Computed values

Calculations on a (110)-oriented surface of barium calcium iron oxide (Ba2CaFeO6) [Fm-3m] (11.5 Å thick layer) with PBEsol yield a mean nearest-neighbour (NN) spacing of 2.053 Å, a height difference between the highest and lowest nuclei in the film of 10.88 Å and a shortest interatomic distance d_min of 1.748 Å.

Calculations on a (110)-oriented surface of half-Heusler RuZrSb (11.1 Å thick layer) with r2SCAN yield a mean nearest-neighbour (NN) spacing of 2.635 Å, a height difference between the highest and lowest nuclei in the film of 8.915 Å and a shortest interatomic distance d_min of 2.547 Å.

Calculations on the (100) surface of Y8ZnAl2 [C2/m] (8.8 Å film) with r2SCAN yield a mean nearest-neighbour (NN) spacing of 2.987 Å, a height difference between the highest and lowest nuclei in the film of 6.843 Å and a shortest interatomic distance d_min of 2.981 Å.

Calculations on the (100) surface of Fe2RhAu [I4/mmm] (7.6 Å film) with PBEsol yield a mean nearest-neighbour (NN) spacing of 2.576 Å, a height difference between the highest and lowest nuclei in the film of 5.930 Å and a shortest interatomic distance d_min of 2.544 Å.

With r2SCAN, we obtain for a (100)-oriented surface of potassium copper vanadium sulfide (K2CuVS4) [Fddd] (5.3 Å thick layer) a mean nearest-neighbour (NN) spacing of 2.402 Å, a height difference between the highest and lowest nuclei in the film of 6.870 Å and a shortest interatomic distance d_min of 2.108 Å.

Calculations on a (111)-oriented surface of L12-ordered Pt3Cr (8.9 Å thick layer) with PBEsol yield a mean nearest-neighbour (NN) spacing of 2.677 Å, a height difference between the highest and lowest nuclei in the film of 6.648 Å and a shortest interatomic distance d_min of 2.648 Å.

Calculations on a (100)-oriented surface of W-Fe-Ir compound WFeIr2 [I4/mmm] (3.8 Å thick layer) with PBEsol yield a mean nearest-neighbour (NN) spacing of 2.523 Å, a height difference between the highest and lowest nuclei in the film of 1.861 Å and a shortest interatomic distance d_min of 2.500 Å.

With r2SCAN, we obtain for a (11-20)-oriented surface of rubidium iridium telluride (RbIrTe2) [R-3m] (6.2 Å thick layer) a mean nearest-neighbour (NN) spacing of 2.878 Å, a height difference between the highest and lowest nuclei in the film of 5.465 Å and a shortest interatomic distance d_min of 2.573 Å.

Calculations on a (010)-oriented surface of barium germanide (Ba3Ge4) [Immm] (5.0 Å thick layer) with r2SCAN yield a mean nearest-neighbour (NN) spacing of 2.876 Å, a height difference between the highest and lowest nuclei in the film of 4.502 Å and a shortest interatomic distance d_min of 2.638 Å.

With r2SCAN, we obtain for the (110) surface of rutile TiO2 [P42/mnm] (9.8 Å film) a mean nearest-neighbour (NN) spacing of 1.890 Å, a height difference between the highest and lowest nuclei in the film of 8.940 Å and a shortest interatomic distance d_min of 1.833 Å.

Calculations on a (11-20)-oriented surface of scandium vanadium boride (ScVB4) [P6/mmm] (9.1 Å thick layer) with r2SCAN yield a mean nearest-neighbour (NN) spacing of 1.951 Å, a height difference between the highest and lowest nuclei in the film of 7.943 Å and a shortest interatomic distance d_min of 1.699 Å.

With r2SCAN, we obtain for a (11-20)-oriented surface of B4PAsSb2 [R3m] (7.0 Å thick layer) a mean nearest-neighbour (NN) spacing of 2.045 Å, a height difference between the highest and lowest nuclei in the film of 6.051 Å and a shortest interatomic distance d_min of 1.902 Å.

With r2SCAN, we obtain for a (11-20)-oriented surface of potassium vanadium selenide (KVSe2) [P6_3/mmc] (6.9 Å thick layer) a mean nearest-neighbour (NN) spacing of 2.610 Å, a height difference between the highest and lowest nuclei in the film of 7.183 Å and a shortest interatomic distance d_min of 2.309 Å.

Calculations on a (11-20)-oriented surface of calcium silver gold arsenide (Ca2AgAuAs2) [P-6m2] (8.8 Å thick layer) with r2SCAN yield a mean nearest-neighbour (NN) spacing of 2.653 Å, a height difference between the highest and lowest nuclei in the film of 7.136 Å and a shortest interatomic distance d_min of 2.479 Å.

With PBEsol, we obtain for the (10-11) surface of Pu2O2S [P-3m1] (8.8 Å film) a mean nearest-neighbour (NN) spacing of 2.312 Å, a height difference between the highest and lowest nuclei in the film of 7.752 Å and a shortest interatomic distance d_min of 2.125 Å.

Calculations on a (110)-oriented surface of barium iridium oxide (Ba2Ir3O8) [C2/m] (5.6 Å thick layer) with r2SCAN yield a mean nearest-neighbour (NN) spacing of 2.023 Å, a height difference between the highest and lowest nuclei in the film of 4.206 Å and a shortest interatomic distance d_min of 1.802 Å.